Simulation summary

| Compound | Space group | Theory | Magnetic moment [Bohr magnetons per atom] |
|---|---|---|---|
| orthorhombic NiO$_{3}$Y perovskite | - | r²SCAN | 0.20 |
| KNiH$_{9}$C$_{2}$O$_{10}$ | P$\bar{1}$ | r2SCAN+U | 0.09 |
| BaFe(AsO4)2 | C2/m | r2SCAN+U | 0.00 |
| Ca$_{2}$FeMgO$_{12}$Si$_{4}$ | C2 | r2SCAN+U | 0.00 |